Simulation summary

According to DFT (PBEsol), Ge2HfN4 in Pm (remark: doubtful) has a formation energy per atom of -0.59 eV/atom.
According to DFT (PBEsol), YAl2BO6 in R32 has a density of 4.388 g/cm³, a mean nearest-neighbor separation of 1.691 angstrom, a lattice parameter a of 4.900 angstrom, a lattice parameter c of 13.63 angstrom and a mean Y-site bond distance (CN = 3) of 2.059 angstrom.
According to DFT-LDA, Ge3Si7 in Cm (remark: doubtful) has a CBM effective mass of 0.25 mₑ.
At the DFT (PBEsol) level, K2SnBr6 (potassium tin bromide) in P21/c (-1% biaxial strain in the (001) plane) (remark: doubtful) shows a hole eff. mass (directional harmonic avg.) of 2.909 mₑ.
According to r2SCAN+rVV10, Sc2Ge2Te5 in P-3m1 (+1% biaxial strain in the (11-20) plane, other dimensions held) has a strain energy of 1.300 meV atom⁻¹ and a ⟨σ∥⟩ (tension positive) of 0.770 GPa.
According to HSE06@PBE, LiAgH2 (lithium silver hydride) in Pmn21 has a computed minimum direct energy gap of 2.925 eV.
According to DFT (PBEsol), TiHfCN in P4/mmm (+2% biaxial strain in the (001) plane) has a lowest zone-center optical phonon frequency (negative if imaginary) of 218.2 cm-1.
According to WC, Y2RhZn intermetallic in P4/mmm (-3% biaxial strain in the (001) plane) (remark: doubtful) has an average electron speed at the Fermi level of 3.503 10⁵ m/s and a strain energy of 14.53 meV atom⁻¹.
At the DFT (PBE) level, LaPd2Sb2 (lanthanum palladium antimonide) in P4/nmm shows a DOS within ~0.2 eV of EF of 0.392 states/eV per atom.
According to DFT (PBEsol), SrCaH4 (strontium calcium hydride) in Pmn21 has a Voigt–Reuss–Hill shear modulus of 28.75 GPa, a Young's modulus (Voigt–Reuss–Hill average) of 70.91 GPa, a Voigt-Reuss-Hill Poisson ratio ν_VRH of 0.233, a polycrystalline P-wave velocity of 5.394 km s⁻¹ and a speed of sound (shear waves, polycrystal) of 3.182 km s⁻¹.
At the rev-vdW-DF2 level, Rb4PtPdF12 (rubidium platinum palladium fluoride) in R-3m shows an average volume per atom of 17.5 Å3/atom.
At the DFT (PBEsol) level, Y2InGaO6 in P-6m2 (+2% biaxial strain in the (0001) plane) shows an average volume per atom of 13.4 Å3/atom.